Computed values

Formula; Space group; Functional; Threshold energy for strong absorption (10 per micrometer) [eV]; Reflectivity at 589 nm [%]; Index of refraction at 589 nm; Extinction coefficient at 589 nm; Index of refraction at 193 nm; Extinction coefficient at 193 nm
In3WO3F3; No. 146; PBEsol; 2.140; 33.41; 3.704; 0.349; 1.994; 1.292